At the ωB97M-V/SMD//B3LYP-D4 level, the first transition state in the aqueous cleavage of the Si-O bond of Si(OH)2F-OH by HF2⁻ (3 further explicit waters, etchant at 1 mol/L, associative path; at this point: Si-F forms and H transfer) shows a Wiberg bond order between the central Si and the leaving O of 0.74, an IAO charge on the central Si atom of 1.96 e, an IAO charge on the leaving O of -0.92 e and a Wiberg bond order (WBO) of the forming silicon–fluorine bond of 0.19. At the a collision-limit estimate on CCSD(T)//PBE0-D3(BJ) level, the gas-phase reaction [Mg(SH)2]2 → 2 Mg(SH)2 (remark: not checked against measurements) shows a log₁₀ of the upper-bound high-pressure-limit rate coefficient in s⁻¹ at 200 °C of -1.0, a log₁₀ of the upper-bound high-pressure-limit rate coefficient in s⁻¹ at 300 °C of 2.4 and a log₁₀ of the upper-bound high-pressure-limit rate coefficient in s⁻¹ at 400 °C of 4.8. At the ωB97M-V//ωB97X-D3(BJ) level, the gas-phase dissociative electron attachment e⁻ + TiF4(PH3) → TiF3(PH3)⁻ + F (remark: not checked against measurements) shows a thermodynamic threshold energy at 0 K of 4.64 eV. At the r2SCAN + Boltzmann transport with a constant mean free path level, BaAs3 (C2/m) (r2SCAN structure, axes c < b < a) (remark: not checked against measurements; without dispersion, so weakly bound layers or chains may lie too far apart; its Fermi surface is small, so slight doping could change this greatly; it has a gap, or nearly one, in some functional, so may be no metal) shows a transverse ordinary magnetoresistance Δρ/ρ0 (three-axis mean, B × mean free path = 100 T·nm) of 5.3 %, a transverse ordinary magnetoresistance Δρ/ρ0 (three-axis mean, B × mean free path = 1000 T·nm) of 260 %, a relative resistivity change from orbital motion in a longitudinal magnetic field, averaged over three axes at Bℓ = 100 T nm of 0.83 % and a relative resistivity change from orbital motion in a longitudinal magnetic field, averaged over three axes at Bℓ = 1000 T nm of 7.0 %. At the transition-state theory on HSE06-D3(BJ)//r2SCAN+rVV10 level, the reaction O-H* + HfCp(NMe2)3 → O-Hf(C5H5)(NMe2)2* + HNMe2 (HfCp(NMe2)3 = (cyclopentadienyl)tris(dimethylamido)hafnium) at a full inhibitor layer of (dimethylamino)trimethylsilane (bound by SiMe3(NMe2) + H* → SiC3H9* + C2H7N; 2.8 per nm²) on amorphous SiO2 with 4.1 OH per nm² (1.45 nm² cell, gas at 10 Pa) (remark: not checked against measurements; a spectator ligand has slipped on or left its metal; from a constrained structure, not a true saddle; one patch of a glass that a learned potential made; the slab has a lower form; with estimated vibrations) shows a log10(net TOF / s⁻¹) at 150 °C, without competing reactions of -26.8, a log10(net TOF / s⁻¹) at 250 °C, without competing reactions of -22.6 and a log10(net TOF / s⁻¹) at 350 °C, without competing reactions of -19.8. At the harmonic transition-state theory on optB88-vdW//rev-vdW-DF2 level, the reaction cyclo[C(CH2CH3)CH2CH2CHCHCH]* → cyclo[C(CH2CH3)CH2CHCHCHCH]* + H* on Ru(10-11) (remark: the same calculation in rev-vdW-DF2 missed its lab check on barriers) shows a log10(kf/s⁻¹) at 200 °C of 13.0, a log10(kf/s⁻¹) at 300 °C of 13.1, a log10(kf/s⁻¹) at 400 °C of 13.1, a log10 of the reverse rate coefficient in s⁻¹ per surface site at 300 °C, for unit coverages of the reacting species of 7.2 and a common logarithm of the reaction probability per molecule striking the surface from the gas at 300 °C of 0.0. At the ωB97M-V//ωB97X-D3(BJ) level, gaseous CFClI2 (name: chlorofluorodiiodomethane) shows an I 5p component of the MO emptied upon vertical ionization of 99 % and a r_rms of the orbital vacated on vertical ionisation of 2.3 Å. According to optB88-vdW//r2SCAN+rVV10, the reaction O-H* + MoCl5 → O-MoCl4* + HCl at a full inhibitor layer of trimethoxy(propyl)silane (bound by Si(nPr)(OMe)3 + H* → SiC5H13O2* + CH4O; 2.3 per nm²) on hydroxylated m-ZrO2(-111) surface (4.5 bridging OH/nm²) (1.33 nm² cell) (remark: not checked against measurements; a higher saddle may lie on the way; from a constrained structure, not a true saddle) has an ETS − E(separated reactants) of 2.29 eV, an activation energy from the adsorbed state of 2.85 eV and a transition-state destabilization by the inhibitor (positive if raised), inhibited minus uninhibited surface at their respective best sites of 4.17 eV. According to r2SCAN on HSE06 geometries, a V_C-N_C pair in 4H-SiC (4H polytype, charge 0, spin 1/2, on the hexagonal site of C and the quasi-cubic site of C, about Cs symmetry, nucleus: Si with 3 C at 1.88 to 1.92 Å and 1 Si at 2.63 Å, with the most spin, mean of 2 alike) has a ∫(ρ↑ − ρ↓) dV over the atom's Voronoi cell of 0.225 electrons. At the r2SCAN ΔSCF level, a metal with a share of the trapped electrons at an O vacancy holding one H (charge -1; with two electrons trapped on metals) in amorphous In-Ga-Zn-O (In:Ga:Zn = 2:1:1) (remark: not checked against measurements; a learned potential made the glass; some sites may ionize in a larger cell; some sites aren't minima in HSE06; some sites include a lasting rearrangement of the glass; most sites are probably less stable than at charge +1) shows a 1-standard-deviation spread of the Ga 2p XPS chemical shift over the 7 sites at which that atom is gallium of 0.36 eV. At the ωB97M-V//ωB97X-D3(BJ) level, the gas-phase ion-pair process e⁻ + RuF(NH2) → RuF⁺ + NH2⁻ + e⁻ (remark: not checked against measurements) shows a thermodynamic threshold energy at 0 K of 10.84 eV. According to r2SCAN+rVV10, an Al atom (bonded to 2 C and Cl, and to N of the surface) of intact adsorbed AlMe2Cl on bare β-Si3N4(0001) (coverage 0.67 per nm²) (remark: the surface is metastable, as it has a lower form; at best metastable, as a reacted form is lower) has a smallest bond length d(Al–C) of 1.92 Å, a length of the longest aluminum–carbon bond of 2.22 Å, an Al–Cl bond length of 2.40 Å, an interatomic distance of the Al-N bond (adsorbate to substrate) of 1.79 Å and a z coordinate relative to the highest non-hydrogen atom of the slab without adsorbate of 1.5 Å. According to PBEsol ΔSCF on r2SCAN+rVV10 geometries, a Ti atom (bonded to 4 Cl, and to O of the surface) of intact adsorbed TiCl4 on a-Al2O3 (7.2 F/nm²) (coverage 0.90 per nm²) (remark: not checked against measurements; one small patch, and a learned potential made the glass; the surface is metastable, as it has a lower form; partly dissociated, with a bond stretched by over 18%; a bond of the surface opens; less sure, as electrons probably drifted into a level that the hole pulls down; less sure for a transition metal in a compound) has a Ti 2p3/2 CLS relative to Ti coordinated to 4 Cl in an isolated TiCl4 molecule of -0.74 eV. At the r2SCAN+rVV10 level, an inhibitor layer of acetic acid (bound by AcOH + OH* → C2H3O2* + H2O) on non-crystalline TiO2 with 4.1 surface OH groups per square nanometer (1.46 nm² cell, 0.7 molecules per nm²) (remark: one patch of a glass that a learned potential made) shows a vacuum-aligned highest occupied level of the slab of -7.42 eV and a slab CBM position on the absolute (vacuum) energy scale of -4.24 eV. According to ωB97M-V/SMD//B3LYP-D4, the second transition state in the aqueous oxidation of the Si-H bond of SiH3-H by HO2⁻ (3 further explicit waters, etchant at 1 mol/L, multistep oxidation; at this point: H-O forms, Si-H breaks, O-O breaks and H transfer) has a Wiberg bond order between the central Si and the leaving H of 0.53, an IAO charge on the central Si atom of 0.79 e and an IAO charge on the leaving H of -0.20 e. At the HSE06 + Boltzmann transport with a constant relaxation time level, B2 RhBe (r2SCAN structure) (remark: the same calculation in r2SCAN missed its lab check on Hall coefficients for a constant mean free path) shows an ordinary RH at 295 K (low-field limit, negative if electron-like) of 1.07 ×10⁻¹⁰ m³/C. At the B2GP-PLYP-D3(BJ)//ωB97X-D3(BJ) level, gaseous Hf(NH3) (name: amminehafnium) (remark: the singlet is spin-contaminated, so the true gap is probably about twice this) shows a ΔE_elec(singlet − triplet) of 0.30 eV. At the DFT (r2SCAN) level, a Ga atom (bonded to 4 O; 3.33 Å from the defect) at an O vacancy (charge 0; the missing O was bonded to 3 In and 1 Zn; nearest metals Zn at 1.7 Å, In at 1.8 Å, In at 2.6 Å, In at 3.1 Å and In at 3.3 Å) in amorphous InGaZnO4 cooled from the melt at 3 K/ps (remark: such values missed their lab check; a learned potential made the glass) shows a ⁷¹Ga C_Q of 8.7 MHz and a quadrupolar asymmetry of 0.78. At the DFT (r2SCAN) level, Ca2MgPt2 (Immm) (r2SCAN structure, axes a < b < c) shows a specific Sharvin conductance, (111) plane of 0.542 ×10¹⁵ S/m². Experimentally, AlAs (F-43m) has a = 5.66 Å (zincblende, 291 K). At the HSE06 (as a correction to r2SCAN forces) level, B3 AlAs shows a unit-cell parameter a of 5.676 Å. At the RPA@PBEsol//r2SCAN+rVV10 level, AlMe2Cl adsorbed on Si(110), with one H on each top Si atom (coverage 0.80 per nm², intact) (remark: not checked against measurements; counts from the monomer, though the vapour can be largely dimers) shows a ΔE_ads (negative means binding) of -0.35 eV. According to r2SCAN ΔSCF on r2SCAN+rVV10 geometries, a surface Mo atom (bonded to 10 Mo, and to B and Cl of the adsorbate; level with the adsorbate-free surface's top heavy atom; one of 2 alike) beside the adsorbed product of the step BCl3 → BCl2* + Cl* on adsorbate-free Mo (110) facet (coverage 0.89 per nm²) (remark: its lab check passed, but had no case like this; the product may have lower forms) has a Mo 3d5/2 binding energy (referenced to the Fermi level, calibrated to one measured line) of 227.76 eV, a Mo 3d5/2 chemical shift referenced to the substrate's own Mo 3d5/2 line of -0.14 eV, an initial-state component of the Mo 3d5/2 binding energy shift with respect to the substrate line of -0.03 eV and a final-state (screening) contribution to the Mo 3d5/2 binding energy shift from the substrate line of -0.11 eV. According to DFT-PBEsol, Nb3/W(110) (lowest form found, unreacted with the surface) (remark: the same calculation in r2SCAN+rVV10 missed its lab check) has an energy gain per atom on clustering of isolated adatoms (positive if clustering is favorable) of 0.40 eV, an energy to remove one atom from the cluster as an isolated adatom of 0.70 eV and a formation energy per atom relative to the bulk metal of 0.22 eV. At the RPBE-D3//r2SCAN+rVV10 level, H2O adsorbed on bare Cu2O(111) (coverage 0.81 per nm², intact) shows a ΔE_ads (negative means binding) of -0.92 eV.